First-principles data

Q: What does rev-vdW-DF2 give for CH2* dissociation to CH* + H* at the (211) surface of iridium?
A: The C-H bond length in the transition state (breaking bond) is 1.22 Å, the magnitude of the imaginary vibrational wavenumber at the saddle point, slab kept rigid is 172 cm^-1, the q_Bader(ads) at the TS is -0.27 e and the zero-point energy correction to the forward activation energy is -0.09 eV.

Task: estimate the rev-vdW-DF2 result for *CHC + *O → *C2 + *OH on Ru(0001).
Answer: C-H bond length in the transition state (breaking bond) 1.44 Å, r(H···O) of the newly forming bond in the transition structure 1.22 Å, magnitude of the imaginary vibrational wavenumber at the saddle point, slab kept rigid 1492 cm^-1, q_Bader(ads) at the TS -1.41 e and zero-point energy correction to the forward activation energy -0.15 eV

Q: What does rev-vdW-DF2 give for CH2C(O)CHNCH2O* dissociation to CH2C(O)CHNCHO* + H* at the (111) surface of copper?
A: The C-H bond length in the transition state (breaking bond) is 1.57 Å, the magnitude of the imaginary vibrational wavenumber at the saddle point, slab kept rigid is 956 cm^-1, the q_Bader(ads) at the TS is -1.29 e and the zero-point energy correction to the forward activation energy is -0.21 eV.

Q: What does rev-vdW-DF2 give for the loss of one hydrogen atom from CH3* to give CH2* + H* on Mo(110) precovered with CH3 at 5.3 per nm² (supercell area of 1.12 nm²)?
A: The C-H bond length in the transition state (breaking bond) is 1.63 Å, the magnitude of the imaginary vibrational wavenumber at the saddle point, slab kept rigid is 932 cm^-1, the q_Bader(ads) at the TS is -0.82 e and the zero-point energy correction to the forward activation energy is -0.13 eV.

Q: What does rev-vdW-DF2 give for CH3C(CH)OH* dissociation to CH2C(CH)OH* + H* at the (111) surface of rhodium?
A: The C-H bond length in the transition state (breaking bond) is 1.39 Å, the magnitude of the imaginary vibrational wavenumber at the saddle point, slab kept rigid is 587 cm^-1, the q_Bader(ads) at the TS is -0.10 e and the zero-point energy correction to the forward activation energy is -0.15 eV.

Q: What does rev-vdW-DF2 give for CH3C(CH)N* dissociation to CH3C(C)N* + H* at the (0001) surface of cobalt?
A: The C-H bond length in the transition state (breaking bond) is 1.70 Å, the magnitude of the imaginary vibrational wavenumber at the saddle point, slab kept rigid is 755 cm^-1, the q_Bader(ads) at the TS is -1.08 e and the zero-point energy correction to the forward activation energy is -0.13 eV.